Within PET-OMat-S (machine-learned potential), Fe2Mn4GeSi in P-4m2 (at p = 16 GPa) is found to have a lowest ω_opt(Γ) (< 0 if imaginary) of 162.7 1/cm. Within r²SCAN, L12 SnNi3 in Pm-3m (+3% (001) biaxial strain, out-of-plane dimension fixed) is found to have a lowest ω_opt(Γ) (< 0 if imaginary) of 123.4 1/cm. Within optPBE-vdW, Al2GeTe in I-42d is found to have a lowest ω_opt(Γ) (< 0 if imaginary) of 71.89 1/cm. Al2In4AsSb5 in P3m1 (under biaxial strain of -1% in the (0001) plane) was studied in PET-OMat-S (machine-learned potential), where its lowest ω_opt(Γ) (< 0 if imaginary) equals 23.44 1/cm. BaAg2 in P6/mmm was studied in HSEsol, where its lowest ω_opt(Γ) (< 0 if imaginary) equals 69.17 1/cm. Pd3La2Ge in R-3m was studied in r²SCAN, where its lowest ω_opt(Γ) (< 0 if imaginary) equals 74.39 1/cm. Within MACE-MPA-0 (machine-learned potential), Sc2YMgO in P4/mmm is found to have a lowest ω_opt(Γ) (< 0 if imaginary) of 133.3 1/cm. Co2RuSi2 in I4/mmm (+1% biaxial strain in the (001) plane) was studied in GGA-PBEsol, where its lowest ω_opt(Γ) (< 0 if imaginary) equals -26.06 1/cm. Li2NaAuO in P4/mmm was studied in GGA-PBEsol, where its lowest ω_opt(Γ) (< 0 if imaginary) equals 58.13 1/cm. Within SevenNet-0 (machine-learned potential), AlInSc2N4 in Cmmm is found to have a lowest ω_opt(Γ) (< 0 if imaginary) of 135.5 1/cm. Within MACE-MPA-0 (machine-learned potential), Sn2Hg3Se2Te3 in R3m is found to have a lowest ω_opt(Γ) (< 0 if imaginary) of -39.85 1/cm. Within GGA-PBEsol, VNbFeO6 in P1 is found to have a lowest ω_opt(Γ) (< 0 if imaginary) of 101.2 1/cm. SnGe3Pb6 in I-4m2 was studied in MACE-MPA-0 (machine-learned potential), where its lowest ω_opt(Γ) (< 0 if imaginary) equals 17.24 1/cm. Within GGA-PBEsol, MgZnSe2 in R3m (-1.5% biaxial strain in the (0001) plane) is found to have a lowest ω_opt(Γ) (< 0 if imaginary) of 48.11 1/cm, a directionally averaged lattice thermal conductivity κ_L at 300 K of 11.67 W m-1 K-1, a phonon thermal conductivity κ_ph in the plane normal to c at 300 K of 12.10 W m-1 K-1, a c-axis component of the lattice thermal conductivity tensor at 300 K of 10.82 W m-1 K-1 and an isotropic average of the lattice thermal conductivity tensor at 300 K in the absence of isotopic disorder of 12.22 W m-1 K-1. Within SevenNet-0+D3(BJ) (machine-learned potential), CuInS2 in P3m1 (fixed YCuS2 cell) is found to have a lowest ω_opt(Γ) (< 0 if imaginary) of 51.13 1/cm. Ta5Ru in C2/m (+3% uniaxial strain along [010], other dimensions held) was studied in GGA-PBEsol, where its lowest ω_opt(Γ) (< 0 if imaginary) equals 115.4 1/cm.